Computed values

Ca$_{6}$MgGa$_{5}$ (Cmmm, no. 65) / r²SCAN / wavelength of the dip in R(λ): 550 nm / reflectivity at the dip: 53 %
YNiRu$_{2}$B (P4/mmm, no. 123) / r²SCAN / average volume of yttrium atoms by Bader partitioning: 13.2 Å³ / average volume of nickel atoms by Bader partitioning: 13.2 Å³ / average volume of ruthenium atoms by Bader partitioning: 17.8 Å³ / average volume of boron atoms by Bader partitioning: 7.5 Å³
C36H29N3O8 (P1) / r2SCAN+rVV10 / average volume of carbon atoms by Bader partitioning: 9.1 Å³ / average volume of hydrogen atoms by Bader partitioning: 6.5 Å³ / average volume of oxygen atoms by Bader partitioning: 16.5 Å³ / average volume of nitrogen atoms by Bader partitioning: 14.9 Å³
Sc$_{2}$Cu$_{2}$Sn (Cmmm, no. 65) / r²SCAN / E$_{f}$: -0.45 eV per atom
Pd$_{6}$SiBi$_{2}$ (Immm, no. 71) / r²SCAN / number of electrons in occupied 6p states per Bi atom: 3.1 / occupied Bi 6p band centre relative to E$_{F}$: -3.72 eV
Mg$_{3}$Ni$_{3}$PtO$_{8}$ (R$\bar{3}$m, no. 166) / r2SCAN+U / number of electrons in occupied 3d states per Ni atom: 8.2 / centre of gravity of the occupied Ni 3d states with respect to the top of the valence band: -2.96 eV / number of electrons in occupied 5d states per Pt atom: 7.7 / centre of gravity of the occupied Pt 5d states with respect to the top of the valence band: -3.55 eV / number of electrons in occupied 2p states per O atom: 5.2 / centre of gravity of the occupied O 2p states with respect to the top of the valence band: -3.29 eV
Sc$_{3}$Pt$_{2}$Ga$_{3}$ (P$\bar{6}$2m, no. 189) / r²SCAN / K$_{0}$: 108 GPa
Sc$_{2}$Rh$_{3}$Ga$_{2}$ (C2/m, no. 12) / r²SCAN / E$_{f}$: -0.91 eV per atom